Calculated properties

We ran r²SCAN on Ag2CaSrP2 (P-3m1, #164) and found that its u_rms of P along c at 298 K is 0.127 Å and its u_rms,⊥c(P, 298 K) is 0.085 Å. When HoCsS2 (R-3m, #166) is calculated with r²SCAN+rVV10 and r²SCAN, the Froehlich coupling parameter of the electron polaron is 1.83, the electron polaron binding energy is 62 meV, the polaron-renormalized electron effective mass is 0.68 m_0, the valence-band Fröhlich constant is 2.38, the hole polaron binding energy is 80 meV and the m_pol (holes) is 1.4 m_0. We ran HSE06+SOC on Cu2MoS4 (P-42m) and found that its thermopower S (undoped, T = 900 K) is 177 uV/K. We ran r²SCAN on VSrHO2 (P4/mmm, #123) and found that its Sr root mean square displacement (1D RMSD) at 0 K is 0.039 Å, its V root mean square displacement (1D RMSD) at 0 K is 0.037 Å, its O root mean square displacement (1D RMSD) at 0 K is 0.057 Å and its H root mean square displacement (1D RMSD) at 0 K is 0.137 Å. When BaCr(AsO4)2 (C2/m) (at 600 K) is calculated with r²SCAN+U, the median speed of heat-carrying phonons along the highest-κ direction is 2.2 km s⁻¹ and the median relaxation time of heat-carrying phonons along the highest-κ direction is 0.46 ps. When AuBi2GdO6 (P2/m, #10) is calculated with r²SCAN, the RMS atomic displacement (Gd, a axis, 298 K) is 0.080 Å, the RMS atomic displacement (Gd, b axis, 298 K) is 0.073 Å, the u_rms of Gd along c at 298 K is 0.080 Å, the RMS atomic displacement (Bi, a axis, 298 K) is 0.081 Å, the RMS atomic displacement (Bi, b axis, 298 K) is 0.080 Å and the u_rms of Bi along c at 298 K is 0.071 Å. We ran HSE on Ba3GeO5 (P4/ncc) and found that its clamped-ion dielectric permittivity ε(∞) is 3.49, its refractive index (RI) is 1.87, its birefringence magnitude is 0.016, its sub-bandgap reflectance is 0.092 and its electronic polarizability is 17.0 Å³ per formula unit. Experiment gives Ba3GeO5 (tetragonal) a refractive index of 1.9 (at 589 nm, least principal value). We ran r²SCAN+U on Mn2Ba4O7 (Cmce, #64) (evaluated at temperature T = 600 K) and found that its size of cubic forces relative to harmonic forces in per cent for classical thermal motion is 23, its four-phonon scattering as a percentage of all scattering of heat-carrying phonons is 8 and its off-diagonal contribution to lattice thermal conductivity in percent is 18. When MnSn2F6 (C2/c) is calculated with r²SCAN+U+rVV10, the calculated minimum direct band gap is 3.34 eV and the calculated band gap with SOC is 3.23 eV. We ran r²SCAN+SOC on SnPtSe4 (P2/m, #10) (remark: The undoped crystal's own electrons and holes change the coefficient by 10 μV/K or more up to 10¹⁸ per cm³ at 600 K and up to 10¹⁹ at 900 K, and the second set's often at heavier doping and lower temperature too. Those values hang on the gap, and on giving electrons and holes the same relaxation time. r2SCAN usually makes a gap too narrow. HSE06 gives these bands a gap of 0.86 eV) and found that its relaxation-time-normalized electrical conductivity of the undoped crystal at 300 K is 0.00013 ×10¹⁸ per Ω m s, its relaxation-time-normalized electrical conductivity of the undoped crystal at 600 K is 0.064 ×10¹⁸ per Ω m s and its relaxation-time-normalized electrical conductivity of the undoped crystal at 900 K is 0.61 ×10¹⁸ per Ω m s. When monoclinic WCdSr2O6 is calculated with r²SCAN, the RMS atomic displacement (W, a axis, 298 K) is 0.062 Å, the RMS atomic displacement (W, b axis, 298 K) is 0.062 Å, the u_rms of W along c at 298 K is 0.061 Å, the RMS atomic displacement (O, a axis, 298 K) is 0.095 Å, the RMS atomic displacement (O, b axis, 298 K) is 0.097 Å and the u_rms of O along c at 298 K is 0.096 Å. We ran r²SCAN+SOC on electrons in LiCaAlN2 (P21/c) and found that its 900 K Seebeck coefficient when doped to 1e+18 carriers per cubic centimeter is -716 uV/K, its 900 K Seebeck coefficient when doped to 1e+19 carriers per cubic centimeter is -518 uV/K, its 900 K Seebeck coefficient when doped to 1e+20 carriers per cubic centimeter is -321 uV/K and its 900 K Seebeck coefficient when doped to 1e+21 carriers per cubic centimeter is -137 uV/K.